Computed values

* MgSc$_{8}$S$_{14}$H$_{6}$Se$_{2}$ (space group C2): r²SCAN density 2.63 g/cm³, formation energy ΔE$_{cp}$ relative to the most competing phases 48 meV per atom, atomization energy per atom 4.54 eV/atom
* cobalt rhodium germanide (CoRhGe$_{2}$) (space group C2/m): r²SCAN density 8.92 g/cm³, formation energy ΔE$_{cp}$ relative to the most competing phases 44 meV per atom, atomization energy per atom 4.77 eV/atom, total density of states (TDOS) at E$_{F}$ 0.36 per eV per atom
* TlAsO2 (space group Ama2): r²SCAN density 6.11 g/cm³, formation energy ΔE$_{cp}$ relative to the most competing phases 62 meV per atom, atomization energy per atom 3.75 eV/atom
* zirconium niobium carbide (Zr$_{2}$NbC$_{3}$) (space group Fddd): r²SCAN density 6.96 g/cm³, formation energy ΔE$_{cp}$ relative to the most competing phases -1 meV per atom, atomization energy per atom 7.68 eV/atom, total density of states (TDOS) at E$_{F}$ 0.25 per eV per atom
* Si$_{15}$BC$_{16}$ (space group P3m1): r2SCANh density 3.21 g/cm³
* Ta2ReGe (space group P4/nmm): r²SCAN density 15.80 g/cm³, formation energy ΔE$_{cp}$ relative to the most competing phases 156 meV per atom, atomization energy per atom 7.10 eV/atom, total density of states (TDOS) at E$_{F}$ 0.32 per eV per atom
* TiB$_{2}$ (titanium diboride) (space group C2/m): r²SCAN density 4.23 g/cm³, formation energy ΔE$_{cp}$ relative to the most competing phases 346 meV per atom, atomization energy per atom 6.46 eV/atom, total density of states (TDOS) at E$_{F}$ 0.19 per eV per atom; vs lab value: TiB2 (P6/mmm): density 4.5 g/cm³ (pore-free), cohesive energy 1860 kJ/mol
* K4PbSnGe2 (space group I-4): r2SCAN+rVV10 density 3.82 g/cm³, formation energy ΔE$_{cp}$ relative to the most competing phases 7 meV per atom, atomization energy per atom 2.62 eV/atom
* scandium titanium nitride (Sc$_{4}$Ti$_{3}$N$_{5}$) (space group P6$_{3}$/mmc): r²SCAN density 4.46 g/cm³, formation energy ΔE$_{cp}$ relative to the most competing phases 66 meV per atom, atomization energy per atom 6.27 eV/atom, total density of states (TDOS) at E$_{F}$ 0.26 per eV per atom
* YbHg$_{2}$In intermetallic (space group Fm-3m): r2SCAN+rVV10 density 12.44 g/cm³, formation energy ΔE$_{cp}$ relative to the most competing phases -8 meV per atom, atomization energy per atom 2.09 eV/atom, total density of states (TDOS) at E$_{F}$ 0.45 per eV per atom
* Ca$_{3}$Ag$_{2}$Al$_{7}$ intermetallic (space group R-3m): r²SCAN density 3.60 g/cm³, formation energy ΔE$_{cp}$ relative to the most competing phases -6 meV per atom, atomization energy per atom 3.43 eV/atom, total density of states (TDOS) at E$_{F}$ 0.38 per eV per atom
* radium hafnium telluride (RaHfTe$_{3}$) (space group Pnma): r2SCAN+rVV10 density 7.46 g/cm³, formation energy ΔE$_{cp}$ relative to the most competing phases 47 meV per atom, atomization energy per atom 4.51 eV/atom